Cu2CoF6 (space group Cc) by r²SCAN+U → formation energy from the elements -1.93 eV per atom
Hf4GeSi (space group P4/mcc) by r²SCAN → formation energy from the elements -0.75 eV per atom
C10H12O4 (space group P2_1/c) by r²SCAN+rVV10 → formation energy from the elements -0.35 eV per atom
Zr5ZnSb9 (space group P4/n) by r²SCAN → formation energy from the elements -0.62 eV per atom
Rb2LiGaCl6 (space group P-3m1) by r²SCAN+rVV10 → formation energy from the elements -1.96 eV per atom
Ti6In2N (space group P4/mmm) by r²SCAN → formation energy from the elements -0.63 eV per atom
Na2PaSnSe4 (space group P2/m) by r²SCAN+rVV10 → formation energy from the elements -1.26 eV per atom
TaCo2B4 (space group Immm) by r²SCAN → formation energy from the elements -0.48 eV per atom
NaLu(SeO4)2 (space group C2/m) by r²SCAN → formation energy from the elements -1.63 eV per atom
EuNiB3O7 (space group Cmme) by r²SCAN+U → formation energy from the elements -2.64 eV per atom
La3Ni2Au4 (space group C2/m) by r²SCAN → formation energy from the elements -0.66 eV per atom
ScCo4Ag (space group F-43m) by r²SCAN → formation energy from the elements -0.07 eV per atom